DFT results

Task: estimate the r2SCAN-D4//ωB97X-D3(BJ) result for the reaction MgCl(NCO)(g) + e⁻ → Mg(NCO)⁻(g) + Cl(g) (remark: not checked against measurements).
Answer: thermochemical threshold energy at 0 K 3.25 eV

Task: estimate the harmonic transition-state theory on RPBE//rev-vdW-DF2 result for the SiCl2CH3* → CH3* + SiCl2* step on the Si-terminated ZrSi2(021) slab (bulk axes ordered c < a < b).
Answer: log10 of the forward rate constant in s⁻¹ (200 °C) -6.5, log10 of the forward rate constant in s⁻¹ (300 °C) -3.2, log10 of the forward rate constant in s⁻¹ (400 °C) -0.9 and log10 of the backward rate constant in s⁻¹ (300 °C, per site at unit coverages) -5.3

Q: What does r2SCAN+rVV10 give for a short-circuited Pt(001)/BaTiO3(001)/Pt(001) capacitor with a tetragonal P4mm film (17 cation planes thick, ending in BaO, fcc Pt strained to fit the film, abrupt single-domain model, at the interface that the polarization points toward) (remark: not checked against measurements)?
A: The distance from the film's outermost cations to the electrode's first plane is 3.14 Å, the buckling of the electrode's first plane is 0.03 Å, the Bader charge of the nearer half of the electrode is -1.78 e/nm², the mean Bader charge of the film's outermost O is -1.23 e and the greatest height of the film's O beyond its outermost cations is -0.18 Å.

Q: What does HSE06 hybrid DFT give for the vacancy-C pair (v_O–C_O) in m-ZrO2 (charge +1, spin 1/2, on the O site with 4 Zr at a mean 2.21 Å and the O site with 3 Zr at a mean 2.09 Å, about C1 symmetry, nucleus: Zr with 6 O at 2.07 to 2.24 Å and 1 C at 2.38 Å, 2.38 Å from the atom with the most spin) (remark: this charge is never the stable one)?
A: The quadrupole coupling eQVzz/h of ⁹¹Zr is -22.9 MHz, the field-gradient asymmetry η is 0.55, the net spin on the atom (in its Voronoi cell) is 0.050 electrons, the net s spin on the atom (in its PAW sphere) is 0.010 electrons, the net p spin on the atom (in its PAW sphere) is 0.007 electrons and the net d spin on the atom (in its PAW sphere) is 0.021 electrons.

Q: What does r2SCAN meta-GGA give for ML SnS (SnS structure) (uniaxial strain ε = +4% (zigzag), other in-plane axis fixed, optimized from a polar initial guess) (remark: not checked against measurements)?
A: The 2D stress along the armchair axis (positive if tensile) is 0.58 N/m and the 2D stress along the zigzag axis (positive if tensile) is 1.42 N/m.

Task: estimate the r2SCAN-D4//ωB97X-D3(BJ) result for the reaction ZrBr3(g) + e⁻ → ZrBr2⁻(g) + Br(g) (remark: not checked against measurements; a ground state's spin is unsure).
Answer: thermochemical threshold energy at 0 K 3.43 eV

Q: What does rev-vdW-DF2 give for Cu in place of one W atom 4.4 Å below the W(110) surface?
A: The height of Cu above the clean surface's top atoms is -4.46 Å, the displacement of Cu from the lattice site is 0.04 Å, the distance from Cu to the nearest W is 2.73 Å, the Bader charge of Cu is -0.22 e and the largest displacement of a host atom is 0.06 Å.

Task: estimate the scalar-relativistic PBE0 result for the isolated neutral Si–Ni diatomic system (zero of energy at infinitely separated atoms, lowest electronic state obtained) (remark: not checked against measurements).
Answer: interaction energy (1.8 Å apart) -1.870 eV